Relaxed structures from a DFT study of Ru(C6H6)(tmm) adsorbed on Ru(0001) precovered with 3.1 tmm per nm²

They can include metastable forms and reference structures, such as a clean host or a free molecule. Learned potentials proposed many of the starting structures, and made any amorphous part.

A slab (C30H42Ru101), relaxed in rev-vdW-DF2 with the first 50 atoms held:
173
Lattice="13.5531 0 0 -6.7765 11.7373 0 0 0 27.5" pbc="T T F"
Ru 0 1.565 6
Ru 2.711 1.565 6
Ru 5.421 1.565 6
Ru 8.132 1.565 6
Ru 10.842 1.565 6
Ru -1.355 3.912 6
Ru 1.355 3.912 6
Ru 4.066 3.912 6
Ru 6.777 3.912 6
Ru 9.487 3.912 6
Ru -2.711 6.26 6
Ru 0 6.26 6
Ru 2.711 6.26 6
Ru 5.421 6.26 6
Ru 8.132 6.26 6
Ru -4.066 8.607 6
Ru -1.355 8.607 6
Ru 1.355 8.607 6
Ru 4.066 8.607 6
Ru 6.776 8.607 6
Ru -5.421 10.955 6
Ru -2.711 10.955 6
Ru 0 10.955 6
Ru 2.711 10.955 6
Ru 5.421 10.955 6
Ru 1.355 0.782 8.138
Ru 4.066 0.782 8.138
Ru 6.777 0.782 8.138
Ru 9.487 0.782 8.138
Ru 12.198 0.782 8.138
Ru 0 3.13 8.138
Ru 2.711 3.13 8.138
Ru 5.421 3.13 8.138
Ru 8.132 3.13 8.138
Ru 10.843 3.13 8.138
Ru -1.355 5.477 8.138
Ru 1.355 5.477 8.138
Ru 4.066 5.477 8.138
Ru 6.777 5.477 8.138
Ru 9.487 5.477 8.138
Ru -2.711 7.825 8.138
Ru 0 7.825 8.138
Ru 2.711 7.825 8.138
Ru 5.421 7.825 8.138
Ru 8.132 7.825 8.138
Ru -4.066 10.172 8.138
Ru -1.355 10.172 8.138
Ru 1.355 10.172 8.138
Ru 4.066 10.172 8.138
Ru 6.777 10.172 8.138
Ru 0.01 1.552 10.26
Ru 2.716 1.566 10.274
Ru 5.427 1.565 10.286
Ru 8.122 1.557 10.268
Ru 10.849 1.578 10.258
Ru -1.349 3.926 10.266
Ru 1.354 3.923 10.268
Ru 4.074 3.92 10.262
Ru 6.767 3.915 10.261
Ru 9.483 3.919 10.271
Ru 5.424 6.249 10.262
Ru -2.703 6.265 10.281
Ru -0.002 6.263 10.262
Ru 2.708 6.254 10.285
Ru 8.129 6.264 10.284
Ru -4.064 8.604 10.261
Ru -1.355 8.608 10.263
Ru 1.347 8.611 10.281
Ru 4.062 8.602 10.271
Ru 6.788 8.603 10.268
Ru -5.41 10.942 10.265
Ru -2.708 10.947 10.28
Ru -0.003 10.955 10.262
Ru 2.695 10.953 10.266
Ru 5.405 10.955 10.256
Ru 1.383 0.776 12.309
Ru 4.072 0.78 12.32
Ru 12.198 0.782 12.282
Ru 2.712 3.119 12.305
Ru 8.144 3.133 12.302
Ru 10.827 3.151 12.302
Ru 9.49 5.481 12.317
Ru 2.706 7.823 12.316
Ru 5.414 7.83 12.302
Ru 4.057 10.149 12.302
Ru 6.826 0.808 12.372
Ru 9.551 0.818 12.364
Ru 0.005 3.057 12.365
Ru 5.379 3.121 12.373
Ru -1.365 5.417 12.367
Ru 1.355 5.423 12.368
Ru 6.816 5.446 12.378
Ru 4.078 5.525 12.374
Ru -2.726 7.825 12.379
Ru 0.008 7.813 12.381
Ru 8.084 7.855 12.37
Ru -4.11 10.207 12.358
Ru -1.348 10.184 12.379
Ru 1.412 10.192 12.367
Ru 6.713 10.206 12.362
C 7.468 1.021 14.448
C -1.336 4.684 14.432
C 1.225 4.771 14.445
C 7.569 8.315 14.444
C -4.798 10.584 14.398
C 2.032 10.579 14.432
C 8.751 0.308 14.47
C 9.967 1.057 14.526
C 0.019 2.585 14.527
C 5.018 3.328 14.496
C -0.032 4.012 14.471
C 5.435 4.72 14.489
C 6.848 5.054 14.513
C 4.431 5.771 14.5
C -2.626 7.899 14.532
C -0.111 7.867 14.532
C -1.36 8.604 14.512
C 7.527 9.782 14.46
C -1.35 10.052 14.53
C 6.266 10.448 14.523
H -2.162 4.001 14.705
H 2.072 4.136 14.749
H 3.031 10.194 14.706
H -4.992 11.642 14.655
H 7.591 2.068 14.764
H 3.972 3.175 14.792
H 7.508 4.224 14.801
H 4.807 6.762 14.791
H 6.605 7.891 14.763
H 10.866 0.528 14.86
H -0.881 2.063 14.866
H 0.958 2.128 14.859
H 9.905 2.097 14.864
H -2.617 6.889 14.947
H -0.199 6.866 14.943
H 0.753 8.391 14.946
H -3.443 8.49 14.937
H 5.401 9.869 14.864
H -2.238 10.534 14.939
H -0.441 10.481 14.944
H 6.268 11.492 14.853
H 6.64 0.557 14.999
H 5.679 2.631 15.019
H 3.495 5.534 15.012
H -1.411 5.586 15.047
H 1.242 5.716 15.003
H 7.116 5.979 15.027
H 8.386 7.842 15.005
H 1.28 10.075 15.047
H -3.978 10.23 15.033
H 3.4 1.216 15.706
H 4.928 0.677 16.597
C 3.857 0.889 16.645
H 1.174 0.982 16.836
H 4.826 4.245 17.14
H 2.338 4.612 17.105
C 3.057 0.171 17.6
C 1.708 0.648 17.728
C 4.228 3.983 18.014
C 2.821 4.192 17.986
Ru 3.267 2.031 18.418
H 1.081 0.243 18.525
H -1.992 11.422 18.84
C -3.057 11.662 18.85
H 0.953 3.811 19.035
C 2.04 3.738 19.084
H 5.942 3.26 19.16
C 4.866 3.425 19.155
H -3.632 11.241 19.677
C 4.06 2.981 20.242
C 2.652 3.18 20.242
H 4.529 2.471 21.084
H 2.044 2.828 21.074

A slab (C30H42Ru101), relaxed in rev-vdW-DF2 with the first 50 atoms held:
173
Lattice="13.5531 0 0 -6.7765 11.7373 0 0 0 27.5" pbc="T T F"
Ru 0 1.565 6
Ru 2.711 1.565 6
Ru 5.421 1.565 6
Ru 8.132 1.565 6
Ru 10.842 1.565 6
Ru -1.355 3.912 6
Ru 1.355 3.912 6
Ru 4.066 3.912 6
Ru 6.777 3.912 6
Ru 9.487 3.912 6
Ru -2.711 6.26 6
Ru 0 6.26 6
Ru 2.711 6.26 6
Ru 5.421 6.26 6
Ru 8.132 6.26 6
Ru -4.066 8.607 6
Ru -1.355 8.607 6
Ru 1.355 8.607 6
Ru 4.066 8.607 6
Ru 6.776 8.607 6
Ru -5.421 10.955 6
Ru -2.711 10.955 6
Ru 0 10.955 6
Ru 2.711 10.955 6
Ru 5.421 10.955 6
Ru 1.355 0.782 8.138
Ru 4.066 0.782 8.138
Ru 6.777 0.782 8.138
Ru 9.487 0.782 8.138
Ru 12.198 0.782 8.138
Ru 0 3.13 8.138
Ru 2.711 3.13 8.138
Ru 5.421 3.13 8.138
Ru 8.132 3.13 8.138
Ru 10.843 3.13 8.138
Ru -1.355 5.477 8.138
Ru 1.355 5.477 8.138
Ru 4.066 5.477 8.138
Ru 6.777 5.477 8.138
Ru 9.487 5.477 8.138
Ru -2.711 7.825 8.138
Ru 0 7.825 8.138
Ru 2.711 7.825 8.138
Ru 5.421 7.825 8.138
Ru 8.132 7.825 8.138
Ru -4.066 10.172 8.138
Ru -1.355 10.172 8.138
Ru 1.355 10.172 8.138
Ru 4.066 10.172 8.138
Ru 6.777 10.172 8.138
Ru 0.009 1.551 10.258
Ru 2.716 1.566 10.273
Ru 5.427 1.565 10.286
Ru 8.122 1.557 10.268
Ru 10.849 1.578 10.257
Ru -1.351 3.928 10.264
Ru 1.355 3.925 10.265
Ru 4.074 3.921 10.263
Ru 6.766 3.916 10.262
Ru 9.482 3.919 10.271
Ru 5.424 6.25 10.264
Ru -2.704 6.266 10.281
Ru -0.002 6.263 10.261
Ru 2.708 6.255 10.284
Ru 8.128 6.264 10.285
Ru -4.065 8.605 10.262
Ru -1.356 8.608 10.264
Ru 1.347 8.611 10.281
Ru 4.063 8.602 10.271
Ru 6.787 8.604 10.269
Ru -5.411 10.942 10.265
Ru -2.708 10.947 10.281
Ru -0.003 10.956 10.262
Ru 2.696 10.953 10.265
Ru 5.406 10.954 10.259
Ru 1.382 0.782 12.306
Ru 4.073 0.779 12.317
Ru 12.2 0.783 12.281
Ru 2.708 3.12 12.304
Ru 8.143 3.134 12.302
Ru 10.826 3.152 12.3
Ru 9.489 5.482 12.317
Ru 2.707 7.822 12.317
Ru 5.413 7.831 12.304
Ru 4.056 10.149 12.303
Ru 6.828 0.806 12.373
Ru 9.551 0.818 12.365
Ru 0.001 3.06 12.352
Ru 5.38 3.117 12.374
Ru -1.366 5.418 12.367
Ru 1.353 5.423 12.367
Ru 6.813 5.444 12.379
Ru 4.077 5.521 12.379
Ru -2.724 7.824 12.381
Ru 0.01 7.812 12.38
Ru 8.084 7.856 12.371
Ru -4.108 10.209 12.358
Ru -1.344 10.184 12.381
Ru 1.414 10.191 12.365
Ru 6.714 10.209 12.367
C 7.483 1.015 14.447
C -1.339 4.677 14.431
C 1.22 4.746 14.435
C 7.584 8.313 14.448
C -4.759 10.572 14.41
C 2.055 10.576 14.424
C 8.769 0.305 14.468
C 9.982 1.057 14.525
C -0.001 2.567 14.504
C 5.021 3.292 14.504
C -0.041 3.994 14.46
C 5.424 4.688 14.5
C 6.833 5.038 14.512
C 4.415 5.734 14.512
C -2.612 7.897 14.533
C -0.1 7.867 14.533
C -1.347 8.605 14.515
C 7.557 9.781 14.466
C -1.33 10.054 14.533
C 6.301 10.458 14.533
H -2.17 4.001 14.705
H 2.061 4.103 14.739
H 3.059 10.196 14.692
H -4.935 11.632 14.672
H -0.908 2.055 14.841
H 0.928 2.1 14.849
H 7.609 2.063 14.76
H 3.973 3.118 14.784
H 7.505 4.217 14.801
H 4.789 6.724 14.806
H 6.615 7.898 14.766
H 10.884 0.53 14.853
H 9.919 2.096 14.866
H -2.597 6.887 14.947
H -0.188 6.863 14.94
H 0.766 8.389 14.944
H -3.434 8.48 14.939
H 5.432 9.885 14.874
H -2.215 10.544 14.946
H -0.417 10.477 14.942
H 6.311 11.502 14.862
H 6.66 0.555 15.008
H 5.693 2.6 15.019
H 3.48 5.491 15.023
H -1.401 5.579 15.049
H 1.245 5.684 15.005
H 7.091 5.966 15.028
H 8.397 7.83 15.005
H 1.313 10.065 15.046
H -3.94 10.194 15.032
H 3.637 1.066 16.769
C 2.694 1.521 17.073
H 3.506 3.537 17.211
C 2.613 2.92 17.325
H -5.145 11.363 17.257
C 1.555 0.71 17.353
C 1.389 3.527 17.727
C 0.32 1.29 17.754
H 1.339 4.598 17.916
H 13.011 0.66 17.969
C 0.267 2.694 17.988
H -0.649 3.138 18.382
Ru 1.961 1.895 19.162
H 4.526 2.122 20.318
H -3.245 11.591 20.314
C 2.568 0.31 20.551
C 3.538 2.52 20.555
H 3.505 3.578 20.823
H -5.009 11.354 20.816
C 2.547 1.636 21.102
C 1.235 2.211 21.208
H 0.4 1.568 21.491
H 1.143 3.261 21.494

A slab (C30H42Ru101), relaxed in rev-vdW-DF2 with the first 50 atoms held:
173
Lattice="13.5531 0 0 -6.7765 11.7373 0 0 0 27.5" pbc="T T F"
Ru 0 1.565 6
Ru 2.711 1.565 6
Ru 5.421 1.565 6
Ru 8.132 1.565 6
Ru 10.842 1.565 6
Ru -1.355 3.912 6
Ru 1.355 3.912 6
Ru 4.066 3.912 6
Ru 6.777 3.912 6
Ru 9.487 3.912 6
Ru -2.711 6.26 6
Ru 0 6.26 6
Ru 2.711 6.26 6
Ru 5.421 6.26 6
Ru 8.132 6.26 6
Ru -4.066 8.607 6
Ru -1.355 8.607 6
Ru 1.355 8.607 6
Ru 4.066 8.607 6
Ru 6.776 8.607 6
Ru -5.421 10.955 6
Ru -2.711 10.955 6
Ru 0 10.955 6
Ru 2.711 10.955 6
Ru 5.421 10.955 6
Ru 1.355 0.782 8.138
Ru 4.066 0.782 8.138
Ru 6.777 0.782 8.138
Ru 9.487 0.782 8.138
Ru 12.198 0.782 8.138
Ru 0 3.13 8.138
Ru 2.711 3.13 8.138
Ru 5.421 3.13 8.138
Ru 8.132 3.13 8.138
Ru 10.843 3.13 8.138
Ru -1.355 5.477 8.138
Ru 1.355 5.477 8.138
Ru 4.066 5.477 8.138
Ru 6.777 5.477 8.138
Ru 9.487 5.477 8.138
Ru -2.711 7.825 8.138
Ru 0 7.825 8.138
Ru 2.711 7.825 8.138
Ru 5.421 7.825 8.138
Ru 8.132 7.825 8.138
Ru -4.066 10.172 8.138
Ru -1.355 10.172 8.138
Ru 1.355 10.172 8.138
Ru 4.066 10.172 8.138
Ru 6.777 10.172 8.138
Ru 0.009 1.551 10.256
Ru 2.716 1.566 10.272
Ru 5.428 1.565 10.286
Ru 8.122 1.558 10.268
Ru 10.849 1.579 10.259
Ru -1.349 3.928 10.264
Ru 1.354 3.925 10.268
Ru 4.074 3.921 10.263
Ru 6.766 3.916 10.262
Ru 9.482 3.919 10.272
Ru 5.423 6.25 10.263
Ru -2.705 6.266 10.277
Ru 0 6.264 10.26
Ru 2.708 6.255 10.284
Ru 8.128 6.264 10.284
Ru -4.065 8.606 10.262
Ru -1.356 8.608 10.264
Ru 1.347 8.612 10.281
Ru 4.063 8.602 10.271
Ru 6.788 8.604 10.269
Ru -5.41 10.942 10.266
Ru -2.709 10.946 10.282
Ru -0.003 10.955 10.263
Ru 2.696 10.953 10.265
Ru 5.406 10.955 10.258
Ru 1.382 0.783 12.303
Ru 4.071 0.779 12.317
Ru 12.2 0.783 12.281
Ru 2.71 3.12 12.303
Ru 8.143 3.135 12.305
Ru 10.83 3.156 12.305
Ru 9.488 5.483 12.317
Ru 2.706 7.822 12.317
Ru 5.414 7.83 12.304
Ru 4.057 10.148 12.302
Ru 6.828 0.808 12.373
Ru 9.552 0.816 12.362
Ru 0.005 3.057 12.364
Ru 5.375 3.117 12.377
Ru -1.366 5.419 12.358
Ru 1.352 5.423 12.371
Ru 6.81 5.444 12.377
Ru 4.074 5.522 12.378
Ru -2.724 7.821 12.379
Ru 0.009 7.811 12.381
Ru 8.084 7.853 12.369
Ru -4.111 10.21 12.366
Ru -1.345 10.184 12.381
Ru 1.413 10.192 12.367
Ru 6.714 10.209 12.366
C 7.478 1.021 14.449
C -1.35 4.639 14.397
C 1.209 4.742 14.442
C 7.573 8.301 14.442
C -4.762 10.553 14.43
C 2.038 10.573 14.431
C 8.759 0.302 14.47
C 9.979 1.044 14.52
C 0.01 2.548 14.526
C 4.997 3.293 14.506
C -0.041 3.974 14.457
C 5.401 4.688 14.496
C 6.813 5.03 14.503
C 4.401 5.741 14.511
C -2.606 7.89 14.528
C -0.104 7.861 14.534
C -1.346 8.608 14.513
C 7.55 9.769 14.469
C -1.334 10.056 14.534
C 6.294 10.447 14.529
H -2.168 3.943 14.668
H 3.039 10.189 14.702
H -4.929 11.609 14.708
H 7.608 2.07 14.758
H 9.928 2.089 14.845
H 3.952 3.122 14.797
H 2.057 4.116 14.759
H 7.473 4.203 14.795
H 4.785 6.728 14.804
H 6.604 7.885 14.758
H 10.876 0.513 14.854
H -0.897 2.03 14.854
H 0.943 2.087 14.868
H -2.567 6.884 14.947
H -0.21 6.856 14.937
H -3.436 8.461 14.935
H 5.425 9.873 14.867
H -2.222 10.542 14.944
H -0.424 10.484 14.944
H 6.304 11.489 14.863
H 6.651 0.566 15.01
H 5.672 2.605 15.022
H -1.442 5.53 15.027
H 3.466 5.507 15.025
H 1.212 5.683 15.008
H 7.078 5.951 15.029
H 8.384 7.811 14.994
H 0.767 8.37 14.95
H 1.29 10.066 15.05
H -3.947 10.155 15.044
H 9.725 5.24 15.724
H 9.201 2.997 16.731
C 9.369 5.18 16.756
H -4.095 7.343 17.081
H -0.659 4.116 17.187
C 9.066 3.909 17.313
H -0.594 5.953 17.403
C 9.205 6.375 17.512
C -0.916 4.985 17.796
Ru 10.583 4.968 18.592
C 8.691 3.834 18.684
C 8.827 6.271 18.878
H -1.387 2.676 19.056
H 8.543 2.858 19.147
C -1.03 4.822 19.218
C 8.516 5.011 19.462
H 8.785 7.172 19.492
C -1.622 3.578 19.624
H -1.232 6.967 19.564
C -1.534 5.976 19.908
H 8.236 4.942 20.512
H -1.859 3.427 20.679
H -1.772 5.893 20.971
